We ran HSE06 on Zn3Se2Te (#186) and found that its formation enthalpy is -0.8 eV per atom. When the neutral O_i defect in GaNi6Ta (#187) (24-atom simulation cell) is calculated with r2SCAN, the mean density of states in a window of roughly ±0.4 eV centred on E_F is 0.549 states/eV per atom. We ran BEEF-vdW on a neutral Pd vacancy (site 3 of 5) in Pd12AuIn3 (P4/mmm) (32-atom cell) and found that its mean density of states in a window of roughly ±0.4 eV centred on E_F is 0.780 states/eV per atom. We ran MACE-MPA-0 (machine-learned potential) on HfSe5 (Cmcm) (remark: doubtful: it includes the strain energy of another functional's geometry) and found that its formation enthalpy is -0.6 eV per atom.